DFT results

r²SCAN+rVV10 predicts that an F atom (in F5Mo; bonded to Mo) of the adsorbed product of the step O-H* + MoF6 → O-MoF5* + HF on hydroxylated α-Al2O3(0001) (15.3 bridging OH/nm²) (adsorption density 0.73 nm⁻²) (remark: the product may have lower forms) has a bond length d(F-Mo) of 1.88 Å and a height above the topmost non-hydrogen atom of the adsorbate-free surface of 4.2 Å.